Simulation summary

orthorhombic AuGaSnZr (Pmmm), neutral gold-on-zirconium antisite defect, 32-atom cell | r²SCAN | D(E) averaged from about 0.4 eV below to about 0.4 eV above E_F 0.409 states/eV per atom
Ca3Ir2Si4 (C2/m), Sr substituting for Ca (8-fold site), 1 in 9 | SG4 | D(E) averaged from about 0.4 eV below to about 0.4 eV above E_F 0.416 states/eV per atom
monoclinic C₅Ta₂WZr₂ (C2/m), oxygen substitutional on carbon (next to 3 Ta and 3 Zr), 1 in 15 | r²SCAN | substitution energy E_sub -3.26 eV
monoclinic Mg₂O₄Zr (C2/m) | HISS+SOC | calculated band-gap energy 6.45 eV
cubic NiSSe(0 0 1) surface (P2₁3), 14.2 Å film | LDA (remark: doubtful: it includes the strain energy of another functional's geometry) | E_surf 0.68 J m⁻²
tetragonal Al₃CuNi₄(1 1 0) surface (P4/mmm), 8.1 Å film | PET-OMat-S (machine-learned potential) | E_surf 1.61 J m⁻²
rhombohedral Bi₃CaMg₃ (R3̄), neutral calcium-on-magnesium antisite defect, 28-atom cell, from the pure elements | SevenNet-l3i5 (machine-learned potential) | formation energy -0.59 eV
monoclinic Co₂Fe(1 1 0) surface (C2/m), 13.6 Å film | GGA-PBEsol | net magnetic moment μ 2.05 μB/atom